{"formula": "Mg2CdZn2S5", "sg": "Cmc21", "xc": "the study of doping limits (r2SCAN, against HSE06's band edges)", "p-type pinning energy relative to the VBM [eV]": 0.16, "n-type dopability limit below the conduction-band minimum (CBM) [eV]": 0.06, "higher of the two doping limits, each measured into the gap from its band edge [eV]": 0.16}
{"formula": "Ag2BeSnS4", "sg": "I-4", "xc": "the study of doping limits (r2SCAN+rVV10, against HSE06's band edges)", "p-type pinning energy relative to the VBM [eV]": 0.21, "n-type dopability limit below the conduction-band minimum (CBM) [eV]": 0.44}
{"formula": "Na3OCl", "sg": "Pm-3m", "xc": "the study of doping limits (r2SCAN+rVV10, against HSE06's band edges)", "p-type pinning energy relative to the VBM [eV]": 0.68}
{"formula": "Ba2 La2 Se5", "sg": "Cmcm", "xc": "the study of doping limits (r2SCAN+rVV10, against HSE06's band edges)", "p-type pinning energy relative to the VBM [eV]": 1.11, "n-type dopability limit below the conduction-band minimum (CBM) [eV]": -0.64, "higher of the two doping limits, each measured into the gap from its band edge [eV]": 1.11}
{"formula": "Ag1 Hg2 In1 Se4", "sg": "I-42m", "xc": "the study of doping limits (r2SCAN, against HSE06's band edges)", "p-type pinning energy relative to the VBM [eV]": 0.35, "n-type dopability limit below the conduction-band minimum (CBM) [eV]": -0.70}
{"formula": "rhombohedral BaTiO3", "sg": "R3m", "xc": "the study of doping limits (r2SCAN, against HSE06's band edges)", "p-type pinning energy relative to the VBM [eV]": 1.04, "n-type dopability limit below the conduction-band minimum (CBM) [eV]": -0.58}
{"formula": "Bi1 La3 O6", "sg": "C2/c", "xc": "the study of doping limits (r2SCAN, against HSE06's band edges)", "p-type pinning energy relative to the VBM [eV]": 1.34, "n-type dopability limit below the conduction-band minimum (CBM) [eV]": 0.98}
{"formula": "In2Ga4O9", "sg": "C2/m", "xc": "the study of doping limits (r2SCAN, against HSE06's band edges)", "p-type pinning energy relative to the VBM [eV]": 0.84, "n-type dopability limit below the conduction-band minimum (CBM) [eV]": -1.46}
{"formula": "pyrochlore La2Hf2O7", "xc": "the study of doping limits (r2SCAN, against HSE06's band edges)", "p-type pinning energy relative to the VBM [eV]": 1.18, "n-type dopability limit below the conduction-band minimum (CBM) [eV]": 0.80}
{"formula": "Mg4TiN4", "sg": "Cmcm", "xc": "the study of doping limits (r2SCAN, against HSE06's band edges)", "p-type pinning energy relative to the VBM [eV]": 1.35, "n-type dopability limit below the conduction-band minimum (CBM) [eV]": 0.37, "lower of the n-type and p-type doping limits [eV]": 0.37}
{"formula": "Ga1 O3 Si1", "sg": "I41/a", "xc": "the study of doping limits (r2SCAN, against HSE06's band edges)", "p-type pinning energy relative to the VBM [eV]": 2.59, "n-type dopability limit below the conduction-band minimum (CBM) [eV]": 1.69}
{"formula": "Ag2 Ge1 S3", "sg": "Cmc21", "xc": "the study of doping limits (r2SCAN, against HSE06's band edges)", "p-type pinning energy relative to the VBM [eV]": -0.18}
{"formula": "AgMgGaTe3", "sg": "C2221", "xc": "the study of doping limits (r2SCAN, against HSE06's band edges)", "p-type pinning energy relative to the VBM [eV]": 0.25, "n-type dopability limit below the conduction-band minimum (CBM) [eV]": 0.55}
{"formula": "AgCuIn2Sn2S8", "sg": "C2221", "xc": "the study of doping limits (r2SCAN+rVV10, against HSE06's band edges)", "p-type pinning energy relative to the VBM [eV]": 0.69, "n-type dopability limit below the conduction-band minimum (CBM) [eV]": 0.17}
{"formula": "Hg2 Mg1 S1 Te2", "sg": "Cmc21", "xc": "the study of doping limits (r2SCAN+rVV10, against HSE06's band edges)", "p-type pinning energy relative to the VBM [eV]": -0.03}
{"formula": "Ba2 Bi1 Nb1 O6", "sg": "R-3", "xc": "the study of doping limits (r2SCAN, against HSE06's band edges)", "p-type pinning energy relative to the VBM [eV]": 0.43}
{"formula": "Bi2 O7 Te2", "sg": "C2/m", "xc": "the study of doping limits (r2SCAN, against HSE06's band edges)", "p-type pinning energy relative to the VBM [eV]": 1.54}
{"formula": "Ge2 Li2 O5", "sg": "Ccc2", "xc": "the study of doping limits (r2SCAN, against HSE06's band edges)", "p-type pinning energy relative to the VBM [eV]": 2.11}
{"formula": "Ga2 Mg1 N4 Si1", "sg": "Pmn21", "xc": "the study of doping limits (r2SCAN, against HSE06's band edges)", "p-type pinning energy relative to the VBM [eV]": 1.66, "n-type dopability limit below the conduction-band minimum (CBM) [eV]": 0.658}
{"formula": "B2 Ba1 Ga2 O7", "sg": "Cmcm", "xc": "the study of doping limits (r2SCAN, against HSE06's band edges)", "p-type pinning energy relative to the VBM [eV]": 1.40}
{"formula": "Bi1 Nd3 O6", "sg": "R-3", "xc": "the study of doping limits (r2SCAN, against HSE06's band edges)", "p-type pinning energy relative to the VBM [eV]": 0.41}
{"formula": "Al1 Ge1 Te3", "sg": "R-3", "xc": "the study of doping limits (r2SCAN+rVV10, against HSE06's band edges)", "p-type pinning energy relative to the VBM [eV]": 0.09}
{"formula": "scheelite HoVO4", "xc": "the study of doping limits (r2SCAN, against HSE06's band edges)", "p-type pinning energy relative to the VBM [eV]": 1.24, "n-type dopability limit below the conduction-band minimum (CBM) [eV]": -0.304}
{"formula": "Cd1 Hg1 Te2", "sg": "I-42d", "xc": "the study of doping limits (r2SCAN, against HSE06's band edges)", "p-type pinning energy relative to the VBM [eV]": -0.25, "n-type dopability limit below the conduction-band minimum (CBM) [eV]": -0.44}